Calculated properties

Ga5P3Sb2 (Imm2) by SOGGA11 (remark: doubtful: it includes the strain energy of another functional's geometry) => ΔH_f -0.18 eV/atom
ZrCdAg₂Se₂Te₂ (Fmm2, No. 42) by DFT (r2SCAN) => ΔH_f -0.60 eV/atom
Zn₂CdMgTe₄ (Amm2, No. 38) by r2SCAN+D3(BJ) => ΔH_f -0.64 eV/atom
ZnBa₂SbO₆ (Fm3̄m, No. 225) by SevenNet-0 (machine-learned potential) => ΔH_f -1.98 eV/atom